First-principles data

| Compound | Symmetry | System | Method | Surface energy [J/m²] |
|---|---|---|---|---|
| PdRuIr₂Te₈ (001) surface | No. 2 | - | r2SCAN+rVV10 | 0.89 |
| MgRhSn₂ (112) surface | No. 63 | - | r²SCAN | 0.82 |
| V3IrAl2 | P6/mmm | (21-30) surface | GGA-PBEsol | 2.52 |
| YPb2Ge | Cmcm | (010) surface | DFT-LDA | 0.48 |